(100)-oriented monoclinic Bi₅LaO₉ surface [Cm, monoclinic] | r2SCAN+rVV10 (remark: perhaps lowered by a distortion) | surface energy: 0.38 J/m2
(310)-oriented tetragonal MgNa₂SnTe₄ surface [I-42m, tetragonal] | r2SCAN+rVV10 | surface energy: 0.38 J/m2
(001)-oriented orthorhombic B₅Er₃O₁₂ surface [Pmna, orthorhombic] | DFT-r2SCAN | surface energy: 1.14 J/m2
(001)-oriented tetragonal B₂La₃N₃Ni₂ surface [I4/mmm, tetragonal], spin polarisation off | DFT-r2SCAN | surface energy: 0.94 J/m2
(101)-oriented monoclinic AsMg₂P₃Si₂ surface [C2, monoclinic] | DFT-r2SCAN | surface energy: 0.87 J/m2
(0001)-oriented rhombohedral As₈Se₃ surface [R-3m, rhombohedral] | r2SCAN+D4 | surface energy: 0.16 J/m2
Cs2Rb4O [I4/mmm], (103) surface | DFT-r2SCAN (remark: perhaps lowered by a distortion) | surface energy: 0.08 J/m2
Ag2ZnSnS4 [I-4], (211) surface | DFT-r2SCAN | surface energy: 0.52 J/m2
NbSi [Pnma], (211) surface | DFT-r2SCAN | surface energy: 1.59 J/m2
(100)-oriented triclinic RbSnTe₃ surface [P-1, triclinic] | r2SCAN+rVV10 | surface energy: 0.18 J/m2
(111)-oriented monoclinic NiS₃Y₄ surface [P2/c, monoclinic], spin polarisation off | DFT-r2SCAN | surface energy: 1.03 J/m2
(110)-oriented luzonite-type Ga₃InP₄ surface [P-43m, cubic] | r2SCAN+rVV10 | surface energy: 0.97 J/m2
Ca2AsCl [R-3m], (0001) surface | r2SCAN+rVV10 | surface energy: 0.46 J/m2
(001)-oriented orthorhombic BaSr₂Zn₄ surface [Immm, orthorhombic] | DFT-r2SCAN | surface energy: 0.37 J/m2
(311)-oriented monoclinic Cu₂In₃La₃ surface [C2/m, monoclinic] | DFT-r2SCAN | surface energy: 0.86 J/m2
(101)-oriented tetragonal AgCu₂S₄Sb surface [I-4, tetragonal] | r2SCAN+rVV10 | surface energy: 0.50 J/m2
(110)-oriented tetragonal GeK₂Te₄Zn surface [I-42m, tetragonal] | DFT-r2SCAN (remark: may be polar) | surface energy: 0.61 J/m2
(103)-oriented tetragonal Hf₃O₈Si surface [I-42m, tetragonal] | DFT-r2SCAN | surface energy: 1.63 J/m2
In2BiTe [R-3m], (10-14) surface | r2SCAN+rVV10 | surface energy: 0.39 J/m2
(10-1)-oriented monoclinic AsCd₂Ge₂P₃ surface [C2, monoclinic] | DFT-r2SCAN | surface energy: 0.77 J/m2
(010)-oriented orthorhombic B₄EuRu surface [Pbam, orthorhombic] | DFT-r2SCAN | surface energy: 2.41 J/m2
In5Te6 [C2/m], (001) surface | r2SCAN+rVV10 | surface energy: 0.38 J/m2
HfPtAu [P4/nmm], (110) surface | DFT-r2SCAN | surface energy: 1.56 J/m2
(21-30)-oriented hexagonal tricesium monoxide surface [P6₃/mcm, hexagonal] | r2SCAN+rVV10 (remark: perhaps lowered by a distortion) | surface energy: 0.09 J/m2
(112)-oriented orthorhombic CuNdRh surface [Pnma, orthorhombic] | DFT-r2SCAN | surface energy: 1.25 J/m2
GdPdSi3 [I4mm], (100) surface | r2SCAN+rVV10 | surface energy: 1.21 J/m2
CaNiAs2O7 [P21/c], (010) surface | r2SCAN+U | surface energy: 0.77 J/m2
Ca5Ag3 [I4/mcm], (001) surface | DFT-r2SCAN | surface energy: 0.56 J/m2
Cu3AsS4 [P-43m], (110) surface | DFT-r2SCAN | surface energy: 0.31 J/m2
(11-20)-oriented rhombohedral scandium oxide surface [R-3c, rhombohedral] | DFT-r2SCAN | surface energy: 1.67 J/m2
(10-12)-oriented trigonal Li₂Ni₃Zn₄ surface [P-3m1, trigonal], spin polarisation off | DFT-r2SCAN | surface energy: 1.35 J/m2
(11-1)-oriented monoclinic C₃HfTi₅ surface [C2/m, monoclinic] | DFT-r2SCAN | surface energy: 2.65 J/m2